Simulation summary

* β-Si3N4 (P63/m), P on Si's site next to Ti on Si's site, in its lowest form at each charge: DD-r2SCAN (remark: the supercell may bias an open shell's anisotropy; not checked against measurements) formation energy sensitivity to equibiaxial tensile strain in the (001) plane for the defect with charge 0, ∂E_form/∂ε -73 meV/%, lowest slope of formation energy vs. tensile strain among defect orientations, uniaxial stress along [100], charge 0 -61 meV/%, highest slope of formation energy vs. tensile strain among defect orientations, uniaxial stress along [100], charge 0 13 meV/%
* beta-Ga2O3, pair made of Fe incorporated on the Ga sublattice and Hf incorporated on the Ga sublattice, lowest formation energy configuration for each q: hybrid DFT (HSE06) (remark: the supercell may bias an open shell's anisotropy; not checked against measurements) formation energy sensitivity to equibiaxial tensile strain in the (001) plane for the defect with charge 0, ∂E_form/∂ε -182 meV/%, formation energy change per unit tensile strain under [100] uniaxial stress, defect charge 0 -42 meV/%
* m-HfO2, pair made of Sn incorporated on the Hf sublattice and the Cu interstitial, lowest formation energy configuration for each q: hybrid DFT (HSE06) (remark: the supercell may bias an open shell's anisotropy; not checked against measurements) strain derivative of the defect formation energy, dE_f/dε, for biaxial tension in the (001) plane, q = +2, EF at the VBM -93 meV/%, strain derivative of the defect formation energy under uniaxial tension along [100], charge state +2, Fermi level at the VBM -28 meV/%
* magnesium oxide (MgO), pair made of Ga incorporated on the Mg sublattice and a vacant Mg site, lowest formation energy configuration for each q: DD-r2SCAN (remark: the supercell may bias an open shell's anisotropy; not checked against measurements) lowest (most negative or least positive) strain derivative of the formation energy among defect orientations, (001) biaxial tension, q = 0 -27 meV/%, maximum dE_f/dε over defect orientations for biaxial tensile strain in the (001) plane, charge state 0 20 meV/%, lowest slope of formation energy vs. tensile strain among defect orientations, uniaxial stress along [110], charge 0 -13 meV/%, highest slope of formation energy vs. tensile strain among defect orientations, uniaxial stress along [110], charge 0 22 meV/%
* monoclinic ZrO2 (P21/c), Ti on Zr's site next to interstitial F, in its lowest form at each charge: DD-r2SCAN (remark: the supercell may bias an open shell's anisotropy; not checked against measurements) strain derivative of the defect formation energy, dE_f/dε, for biaxial tension in the (001) plane, q = -2, EF at the VBM 18 meV/%, strain derivative of the defect formation energy under uniaxial tension along [100], charge state -2, Fermi level at the VBM -32 meV/%
* alpha-quartz SiO2, pair made of C incorporated on the O sublattice and the K interstitial, lowest formation energy configuration for each q: hybrid DFT (HSE06) (remark: the supercell may bias an open shell's anisotropy; not checked against measurements) formation energy sensitivity to equibiaxial tensile strain in the (001) plane for the defect with charge 0, ∂E_form/∂ε -107 meV/%, lowest slope of formation energy vs. tensile strain among defect orientations, uniaxial stress along [100], charge 0 -71 meV/%, highest slope of formation energy vs. tensile strain among defect orientations, uniaxial stress along [100], charge 0 -30 meV/%
* alpha-Al2O3 (R-3c), pair made of Ge incorporated on the Al sublattice and Zn incorporated on the Al sublattice, lowest formation energy configuration for each q: DD-r2SCAN (remark: the supercell may bias an open shell's anisotropy; not checked against measurements) strain derivative of the defect formation energy, dE_f/dε, for biaxial tension in the (001) plane, q = +1, EF at the VBM -67 meV/%, strain sensitivity of the defect formation energy under [100] uniaxial tensile stress, signed minimum over orientations (q = +1, Fermi level at VBM) -50 meV/%, upper limit over orientations of the formation energy vs. tensile strain slope, uniaxial stress along [100], charge +1, Fermi energy at the valence band edge -1 meV/%
* rutile SnO2 (P4_2/mnm), Re incorporated on the Sn sublattice, lowest formation energy configuration for each q: DD-r2SCAN (remark: the supercell may bias an open shell's anisotropy; not checked against measurements) strain derivative of the defect formation energy, dE_f/dε, for biaxial tension in the (001) plane, q = +2, EF at the VBM 119 meV/%, strain derivative of the defect formation energy under uniaxial tension along [100], charge state +2, Fermi level at the VBM 24 meV/%
* zircon (ZrSiO4), pair made of La incorporated on the Zr sublattice and Y incorporated on the Zr sublattice, lowest formation energy configuration for each q: hybrid DFT (HSE06) (remark: the supercell may bias an open shell's anisotropy; not checked against measurements) strain derivative of the defect formation energy, dE_f/dε, for biaxial tension in the (001) plane, q = -1, EF at the VBM -423 meV/%, strain sensitivity of the defect formation energy under [100] uniaxial tensile stress, signed minimum over orientations (q = -1, Fermi level at VBM) -215 meV/%, upper limit over orientations of the formation energy vs. tensile strain slope, uniaxial stress along [100], charge -1, Fermi energy at the valence band edge -190 meV/%
* Si2N2O (Cmc2_1), pair made of B incorporated on the Si sublattice and B incorporated on the Si sublattice, lowest formation energy configuration for each q: DFT (r2SCAN) (remark: the supercell may bias an open shell's anisotropy; not checked against measurements) strain derivative of the defect formation energy, dE_f/dε, for biaxial tension in the (001) plane, q = -1, EF at the VBM 248 meV/%, strain derivative of the defect formation energy under uniaxial tension along [100], charge state -1, Fermi level at the VBM 91 meV/%
* rhombohedral perovskite LaAlO3, Cr incorporated on the Al sublattice, lowest formation energy configuration for each q: DD-r2SCAN (remark: rough, as the host's stress is far from linear; the supercell may bias an open shell's anisotropy; not checked against measurements) formation energy sensitivity to equibiaxial tensile strain in the (001) plane for the defect with charge 0, ∂E_form/∂ε -106 meV/%, formation energy change per unit tensile strain under [100] uniaxial stress, defect charge 0 -25 meV/%
* cubic Y2O3 (Ia-3), pair made of Hf incorporated on the Y sublattice and a native O interstitial, lowest formation energy configuration for each q: DD-r2SCAN (remark: the supercell may bias an open shell's anisotropy; unreliable, as a carrier is only weakly bound; not checked against measurements) lower bound over defect orientations of the formation energy change per unit tensile biaxial strain in the (001) plane, charge -2, Fermi level at VBM -36 meV/%, biaxial strain coefficient of the defect formation energy ((001) plane, tensile positive), highest value over all orientations, charge state -2, Fermi energy at the valence-band edge -32 meV/%, strain sensitivity of the defect formation energy under [110] uniaxial tensile stress, signed minimum over orientations (q = -2, Fermi level at VBM) -32 meV/%, upper limit over orientations of the formation energy vs. tensile strain slope, uniaxial stress along [110], charge -2, Fermi energy at the valence band edge 3 meV/%
* hafnon (HfSiO4), pair made of Si on the Hf site and the H interstitial, lowest formation energy configuration for each q: DFT (r2SCAN) (remark: the supercell may bias an open shell's anisotropy; not checked against measurements) strain derivative of the defect formation energy, dE_f/dε, for biaxial tension in the (001) plane, q = +2, EF at the VBM 260 meV/%, strain sensitivity of the defect formation energy under [100] uniaxial tensile stress, signed minimum over orientations (q = +2, Fermi level at VBM) 43 meV/%, upper limit over orientations of the formation energy vs. tensile strain slope, uniaxial stress along [100], charge +2, Fermi energy at the valence band edge 204 meV/%